First-principles data

r2SCAN on r2SCAN+rVV10 geometries predicts that a surface Hf atom (bonded to 3 O and 4 F, and to F of the adsorbate; 2.2 Å below the adsorbate-free surface's top heavy atom) beside intact adsorbed SiF4 on fluorinated monoclinic HfO2(-111), with 18.3 F per nm² (coverage 0.76 per nm²) (remark: the surface is metastable, as it has a lower form) has a Bader charge on Hf in the ground state of 2.71 e and an atoms-in-molecules (AIM) charge on Hf with the core vacancy present and its charge counted of 2.91 e.